We ran r²SCAN on Ti3Ge2 (P4/mbm) (remark: the magnetic order is undecided) and found that its magnetic moment is 0.0 μB/atom.
When HgCd4Te5 (R3m) is calculated with r²SCAN+rVV10, the magnetic moment is 0.0 μB/atom.
We ran r²SCAN on monoclinic HfNb6Mo2 (C2/m, No. 12) and found that its magnetic moment is 0.0 μB/atom.
When monoclinic LiNi3O4 (C2/m, No. 12) is calculated with r²SCAN+U, the magnetic moment is 0.1 μB/atom.
We ran r²SCAN+rVV10 on cubic Pb3CdSe4 (Pm-3m, No. 221) and found that its magnetic moment is 0.0 μB/atom.
We ran r²SCAN on hexagonal YNiAl (P-62m, No. 189) and found that its magnetic moment is 0.0 μB/atom.
When monoclinic Y2Ir2Ge (C2/c, No. 15) is calculated with r²SCAN, the magnetic moment is 0.0 μB/atom.
We ran r²SCAN+U+rVV10 on monoclinic Co(OH)2 (cobalt hydroxide) (C2/m, No. 12) and found that its magnetic moment is 0.0 μB/atom.
When trigonal PdAu2 (P-3m1, No. 164) is calculated with r²SCAN, the magnetic moment is 0.0 μB/atom.
When beta-BaVSi2O7 is calculated with r²SCAN+U, the magnetic moment is 0.0 μB/atom.
We ran r²SCAN on SrCu2Sn2 (I4/mmm) and found that its magnetic moment is 0.0 μB/atom.
When hexagonal Ba3(BO3)P (P63/mmc, No. 194) is calculated with r²SCAN+rVV10, the magnetic moment is 0.0 μB/atom.
When orthorhombic Zn2PN3 (Cmc21, No. 36) is calculated with r²SCAN, the magnetic moment is 0.0 μB/atom.
When trigonal Pb5Bi2S8 (P-3m1, No. 164) is calculated with r²SCAN+rVV10, the magnetic moment is 0.0 μB/atom.
When Mg2InSbN4 (Pmn21) is calculated with r²SCAN, the magnetic moment is 0.0 μB/atom.
When HfMoN2 (P63/mmc) is calculated with HSE, the magnetic moment is 0.3 μB/atom.